Simulation summary

[DFT (r2SCAN)] tetragonal ZrCu4Si2 (P42/mnm): unscreened plasma energy of free electrons = 3.98 eV, lowest plasmon = 17.31 eV, plasmonic quality −ε1/ε2 at 633 nm = 0.00, sunlight absorbed by an opaque piece = 43 %, daylight through a 10 nm film = 29 %, width of hyperbolic range = 0.00 eV
[hybrid DFT (HSE06)] triclinic C11H16ClN3O6S2 (P-1): calculated band gap = 4.22 eV